[Cd(H2PO4)2(H2O)4]⁰(aq), octahedral, singlet, ligand bound by 2 phosphoryl O, protonated at phosphoryl O ×4; ligand, in any protonation state: phosphate; ωB97M-V/SMD//B3LYP-D4 with no outer waters; min. WBO(Cd–O_phosphoryl): 0.10; max. Wiberg bond order Cd···O (ligand phosphoryl): 0.12; Cd–Ow Wiberg bond index (min): 0.10; maximum Cd–OH₂ Wiberg bond index: 0.12